Computed values

PET-OMat-S (machine-learned potential) predicts that TaRuIrCo (Pmmm) (+2.4% uniaxial strain along [010]) has a strain energy of 5.993 meV per atom and an applied uniaxial stress (σ > 0 for tension) of 5.596 GPa.
DFT-PBE gives rhombohedral Sb (R-3m) (+2% uniaxial strain along [11-20], other dimensions held) a strain energy of 3.196 meV per atom and an applied uniaxial stress (σ > 0 for tension) of 1.626 GPa.
PET-OMat-S (machine-learned potential) gives MgCd2ZnTe4 (No. 82) (-1% biaxial strain in the (001) plane) a strain energy of 0.911 meV per atom and a mean in-plane stress σ∥ (positive = tensile) of -0.427 GPa.
PET-MAD-S 1.6 (machine-learned potential) predicts that Zr2AlN (No. 194) (+2.4% biaxial strain in the (0001) plane) has a strain energy of 15.91 meV per atom and a mean in-plane stress σ∥ (positive = tensile) of 6.126 GPa.
GFN1-xTB (tight binding) gives nickel disilicide (NiSi2) (No. 140) (+2.4% biaxial strain in the (001) plane) a strain energy of 5.683 meV per atom and a mean in-plane stress σ∥ (positive = tensile) of 2.716 GPa.
PET-MAD-S 1.6 (machine-learned potential) predicts that beta-tin nitride (+1.5% uniaxial strain along [0001]) has a strain energy of 2.427 meV per atom and an applied uniaxial stress (σ > 0 for tension) of 3.132 GPa.
PET-OMAD-S (machine-learned potential) predicts that CoNiSi4 (C2/m) (-4.5% biaxial strain in the (010) plane) has a strain energy of 56.91 meV per atom and a mean in-plane stress σ∥ (positive = tensile) of -17.57 GPa.
DFT-PBE gives tetragonal potassium hexachlorostannate (+3.6% biaxial strain in the (001) plane, other dimensions held) a strain energy of 3.825 meV per atom and a mean in-plane stress σ∥ (positive = tensile) of 0.485 GPa.